Calculated properties

Crystal  Symmetry  Case  Method  Remark  Highest Γ-point phonon frequency [cm⁻¹]
ordered InP₀.₅As₀.₅  P4/mmm  -  GFN1-xTB (tight binding)  without LO-TO splitting  271
Hf₂TiS₄Se₂  P3m1  -  PET-MAD-S 1.6+D3(BJ) (machine-learned potential)  without LO-TO splitting  355
Ag₇Ga₂  P3̄m1  -  PET-OMat-S (machine-learned potential)  without LO-TO splitting  162
Ag₉Li  Pmmm  -  GFN1-xTB (tight binding)  without LO-TO splitting  210
NaPbSeF  P4/nmm  -  DFT (PBEsol)  without LO-TO splitting  285
Hf₂BiSb₃  Fmm2  -  MACE-MPA-0 (machine-learned potential)  without LO-TO splitting  158
Nb₂MoN₃  I4/mmm  -  PET-OMat-S (machine-learned potential)  without LO-TO splitting  624
Sc₅Au₃  P4/mmm  -  HSE06 hybrid DFT  without LO-TO splitting  233
Co8Pt  I4/mmm  -  DFT (PBEsol)  without LO-TO splitting  294
Ag₂Sb₂MnSe₆  C2/m  -  DFT (PBEsol)  without LO-TO splitting  240
Mn2O3  R-3  -3% biaxial strain in the (0001) plane  r2SCAN meta-GGA  without LO-TO splitting  639
Cd3Hg2ZnS6  P3m1  -  MACE-MPA-0 (machine-learned potential)  without LO-TO splitting  291
Ba2Cd2AsSbF2  P4mm  -  DFT (PBEsol)  without LO-TO splitting  238
Sc₃RuRh₂Ga₃  P6̄2m  -  SevenNet-l3i5 (machine-learned potential)  without LO-TO splitting  249
Sb₂Ga₃P₄As  R3m  -  PET-OMAD-S (machine-learned potential)  without LO-TO splitting  366
CeFeGe2  Cmcm  -  PET-OMat-S (machine-learned potential)  without LO-TO splitting  297